DFT results

Ta(Zr)–Mg(Zr) in baddeleyite (ZrO2) (charge -2, spin 1/2, about C1 symmetry, nucleus: O with 1 Zr at 1.98 Å, 1 Ta at 2.00 Å and 1 Mg at 2.16 Å, 2.0 Å from the atom with the most spin) was studied in HSE, where its isotropic ¹⁷O hyperfine constant A_iso equals 5.91 MHz, its electron–nuclear dipolar coupling constant T for ¹⁷O (A∥ = A_iso + 2T) equals -2.49 MHz, its ¹⁷O quadrupolar coupling constant CQ equals -1.65 MHz, its asymmetry parameter of the electric-field-gradient (EFG) tensor equals 0.86, its Voronoi atomic spin population ρ equals 0.033 electrons and its local s-channel spin population (PAW-sphere projection) equals -0.001 electrons.
N(i)–Ti(Hf) in monoclinic HfO2 in P21/c, #14 (charge 0, spin 1/2, about C1 symmetry, nucleus: O with 1 N at 1.32 Å, 1 Ti at 1.94 Å and 2 Hf at 2.54 to 2.81 Å, part of the defect, 1.32 Å from the atom with the most spin) was studied in DD-PBE0 on HSE06 geometries (remark: this charge is never the stable one), where its isotropic ¹⁷O hyperfine constant A_iso equals -29.4 MHz, its electron–nuclear dipolar coupling constant T for ¹⁷O (A∥ = A_iso + 2T) equals -61.5 MHz, its ¹⁷O quadrupolar coupling constant CQ equals -8.17 MHz and its Voronoi atomic spin population ρ equals 0.346 electrons.
Within HSE, La(Al)–La(Al) in corundum (Al2O3) (charge +1, spin 1/2, about C1 symmetry, nucleus: O with 2 Al at 1.88 to 1.94 Å and 2 La at 2.20 to 2.41 Å, 2.16 Å from the atom with the most spin) is found to have an isotropic ¹⁷O hyperfine constant A_iso of -68.0 MHz, an electron–nuclear dipolar coupling constant T for ¹⁷O (A∥ = A_iso + 2T) of -65.8 MHz, a ¹⁷O quadrupolar coupling constant CQ of -6.36 MHz, an asymmetry parameter of the electric-field-gradient (EFG) tensor of 0.75, a Voronoi atomic spin population ρ of 0.389 electrons and a local s-channel spin population (PAW-sphere projection) of 0.011 electrons.